According to PBEsol, a pyrite sodium superoxide(001) slab (film 10.9 angstroms in thickness) has a VBM depth below vacuum of 3.85 eV. At the r2SCAN level, VMo intermetallic in Fd3̄m, No. 227 shows a V/N of 14.4 Å³ per atom. At the HSE06 level, Cd substituting for Mn in MnFe2Al in I4/mmm (1 in 8) shows a computed gap between the highest occupied and lowest unoccupied levels of 0.000 eV, a net spin magnetization integrated over the cell of 31 μB and a maximum local spin moment of 3.865 μB. At the HISS level, Pb substituting for Bi (site 1 of 2) in MgBiO3 in R3 (25% Pb) (remark: doubtful) shows a computed largest energy gap near the Fermi level of 1.208 eV. According to HISS, the (100) surface plane of MnFe₇ intermetallic in I4/mmm, No. 139 (film 3.9 angstroms in thickness) has an electronic density of states near the Fermi level (within about 0.2 eV) of 0.165 states/eV per atom, a spin polarization P close to the Fermi level of 19.14 % and a maximum local spin moment of 4.032 μB. At the WC level, an AuBrCa₂O₂(112̄0) slab in R3̄m, No. 166 (film 9.4 angstroms in thickness) shows an electron affinity (EA) of 1.50 eV. At the PBEsol level, neutral Ga on the Zn site in ScZnGa₅ intermetallic in P4/mmm, No. 123 (pure-element reservoirs, 28-atom supercell) shows an energy of formation of 0.39 eV. At the PBEsol level, Zr at the Ca position in calcium iridium platinum silicide (Ca₂IrPt₃Si₄) in C222, No. 21 (1/6 substitution) shows an electronic density of states near the Fermi level (within about 0.4 eV) of 0.368 states/eV per atom.